DFT results

We ran r2SCAN with hybrid band edges on amorphous Al0.6Ge0.4O1.7 on GaN (remark: a learned potential made the glass) and found that its ΔE$_{v}$ (GaN relative to Al$_{0.6}$Ge$_{0.4}$O$_{1.7}$) is 1.869 eV.
We ran r2SCAN with HSE06 band edges on the crystalline TiV/a-ZrO$_{2}$ interface, interfacial oxygen 2 nm⁻² (remark: a learned potential made the glass; doubtful) and found that its p-SBH is 4.161 eV.
We ran r2SCAN with hybrid band edges on an a-AlO$_{1.09}$N$_{0.27}$ gate dielectric on 4H-SiC (remark: a learned potential made the glass) and found that its ΔE$_{v}$ (4H-SiC relative to AlO1.09N0.27) is 2.185 eV.
When crystalline TaWC2 on amorphous Al2O3 with 7 O/nm² between them is calculated with r2SCAN with HSE06 band edges (remark: a learned potential made the glass; doubtful), the p-SBH is 3.914 eV.
We ran r2SCAN with hybrid band edges on an a-Sm$_{0.9}$Ta$_{0.1}$O$_{1.6}$ gate dielectric on GaN (remark: a learned potential made the glass; 4f levels left out) and found that its ΔE$_{v}$ (GaN relative to Sm$_{0.9}$Ta$_{0.1}$O$_{1.6}$) is 0.899 eV.
When the Sn$_{3}$Ta/a-SiO$_{2}$ interface is calculated with r2SCAN with HSE06 band edges (remark: a learned potential made the glass; doubtful), the p-SBH is 4.884 eV.
When the HfPb/a-ZrO$_{2}$ interface is calculated with r2SCAN with HSE06 band edges (remark: a learned potential made the glass; doubtful), the p-SBH is 4.269 eV.
When the crystalline Nb/a-Al$_{2}$O$_{3}$ interface is calculated with r2SCAN with HSE06 band edges (remark: a learned potential made the glass; doubtful), the p-SBH is 4.17 eV.
When crystalline NbTaC2 on amorphous ZrO2 with 4.5 O/nm² between them is calculated with r2SCAN with HSE06 band edges (remark: a learned potential made the glass; doubtful), the p-SBH is 4.007 eV.
We ran r2SCAN with HSE06 band edges on the MoPt/a-ZrO$_{2}$ interface (remark: a learned potential made the glass; doubtful) and found that its p-SBH is 3.425 eV.
When the largely disordered CaCd/a-ZrO$_{2}$ interface is calculated with r2SCAN with HSE06 band edges (remark: a learned potential made the glass; doubtful), the p-SBH is 4.357 eV.
When an a-P$_{0.8}$Y$_{0.2}$O$_{2.3}$ gate dielectric on GaN is calculated with r2SCAN with hybrid band edges (remark: a learned potential made the glass), the ΔE$_{v}$ (GaN relative to P$_{0.8}$Y$_{0.2}$O$_{2.3}$) is 1.594 eV.
We ran r2SCAN with hybrid band edges on an a-Al$_{0.6}$La$_{0.4}$O$_{0.91}$N$_{0.39}$ gate dielectric on GaN (remark: a learned potential made the glass) and found that its ΔE$_{v}$ (GaN relative to Al$_{0.6}$La$_{0.4}$O$_{0.91}$N$_{0.39}$) is -0.461 eV.
We ran r2SCAN with HSE06 band edges on the Mn$_{3}$Ta/a-Al$_{2}$O$_{3}$ interface (remark: a learned potential made the glass; doubtful) and found that its p-SBH is 4.521 eV.
When an a-Hf$_{0.7}$Sm$_{0.3}$O$_{1.85}$ gate dielectric on GaN is calculated with r2SCAN with hybrid band edges (remark: a learned potential made the glass; 4f levels left out), the ΔE$_{v}$ (GaN relative to Hf$_{0.7}$Sm$_{0.3}$O$_{1.85}$) is 0.938 eV.
We ran r2SCAN with hybrid band edges on an a-Al$_{0.7}$Ti$_{0.3}$ON$_{0.43}$ gate dielectric on GaN (remark: a learned potential made the glass) and found that its ΔE$_{v}$ (GaN relative to Al0.7Ti0.3ON0.43) is 0.13 eV.
When the Al$_{3}$Ru/a-HfO$_{2}$ interface is calculated with r2SCAN with HSE06 band edges (remark: a learned potential made the glass; doubtful), the p-SBH is 4.503 eV.
We ran r2SCAN+rVV10 with HSE06 band edges on Cu(110)/Bi$_{2}$Sn$_{2}$O$_{7}$(110) (remark: this method failed a lab check: a barrier's change between two metals on one substrate) and found that its p-SBH is 2.94 eV.
When an a-Er$_{2}$Ti$_{2}$O$_{7}$ gate dielectric on GaN is calculated with r2SCAN with hybrid band edges (remark: a learned potential made the glass; 4f levels left out), the ΔE$_{v}$ (GaN relative to Er$_{2}$Ti$_{2}$O$_{7}$) is 0.986 eV.
When an a-Y$_{0.7}$Al$_{0.3}$O$_{1.5}$ gate dielectric on GaN is calculated with r2SCAN with hybrid band edges (remark: a learned potential made the glass), the ΔE$_{v}$ (GaN relative to Y$_{0.7}$Al$_{0.3}$O$_{1.5}$) is 1.152 eV.
When an a-Zr$_{0.8}$Mg$_{0.2}$O$_{1.8}$ gate dielectric on GaN is calculated with r2SCAN with hybrid band edges (remark: a learned potential made the glass), the ΔE$_{v}$ (GaN relative to Zr$_{0.8}$Mg$_{0.2}$O$_{1.8}$) is 1.102 eV.
We ran r2SCAN with HSE06 band edges on the largely disordered HfPt/a-HfSiO$_{4}$ interface, interfacial oxygen 7 nm⁻² (remark: a learned potential made the glass; doubtful) and found that its p-SBH is 4.401 eV.
When an a-Zr$_{0.7}$Ti$_{0.3}$O$_{1.71}$N$_{0.19}$ gate dielectric on 4H-SiC is calculated with r2SCAN with hybrid band edges (remark: a learned potential made the glass), the ΔE$_{v}$ (4H-SiC relative to Zr$_{0.7}$Ti$_{0.3}$O$_{1.71}$N$_{0.19}$) is 1.497 eV.
We ran r2SCAN with HSE06 band edges on the crystalline NbTaC$_{2}$/a-HfSiO$_{4}$ interface, interfacial oxygen 2 nm⁻² (remark: a learned potential made the glass; doubtful) and found that its p-SBH is 3.572 eV.
We ran r2SCAN with hybrid band edges on an a-Ga$_{0.6}$Ti$_{0.4}$O$_{1.7}$ gate dielectric on GaN (remark: a learned potential made the glass) and found that its ΔE$_{v}$ (GaN relative to Ga$_{0.6}$Ti$_{0.4}$O$_{1.7}$) is 1.164 eV.
When CoGe(110)/Ge$_{4}$As$_{2}$Te$_{7}$(0001) is calculated with r2SCAN+rVV10 with HSE06 band edges (remark: this method failed a lab check: a barrier's change between two metals on one substrate), the p-SBH is -0.10 eV.
When the Al$_{3}$Y/a-HfO$_{2}$ interface is calculated with r2SCAN with HSE06 band edges (remark: a learned potential made the glass; doubtful), the p-SBH is 4.466 eV.
We ran r2SCAN with HSE06 band edges on the Tl/a-Al$_{2}$O$_{3}$ interface (remark: a learned potential made the glass; doubtful) and found that its p-SBH is 4.592 eV.
We ran r2SCAN with hybrid band edges on an a-Ca$_{0.6}$Y$_{0.4}$O$_{1.2}$ gate dielectric on GaN (remark: a learned potential made the glass) and found that its ΔE$_{v}$ (GaN relative to Ca$_{0.6}$Y$_{0.4}$O$_{1.2}$) is 1.023 eV.
We ran r2SCAN with HSE06 band edges on crystalline RuTi on amorphous HfSiO4 (remark: a learned potential made the glass; doubtful) and found that its p-SBH is 4.53 eV.
We ran r2SCAN with hybrid band edges on an a-Nb$_{0.6}$Hf$_{0.4}$O$_{1.4}$N$_{0.6}$ gate dielectric on GaN (remark: a learned potential made the glass) and found that its ΔE$_{v}$ (GaN relative to Nb$_{0.6}$Hf$_{0.4}$O$_{1.4}$N$_{0.6}$) is -0.071 eV.
When the crystalline Ti$_{3}$AlN$_{4}$/a-HfSiO$_{4}$ interface, interfacial oxygen 2 nm⁻² is calculated with r2SCAN with HSE06 band edges (remark: a learned potential made the glass; doubtful), the p-SBH is 4.127 eV.